compound	symmetry	functional	high-frequency relative permittivity	refractive index	optical anisotropy Δn	R (below E_g)	electronic polarizability α_e [Å³ per formula unit]
monoclinic CaCo(SO4)2	C2/m, monoclinic	HSE06	2.63	1.62	0.014	0.056	12.5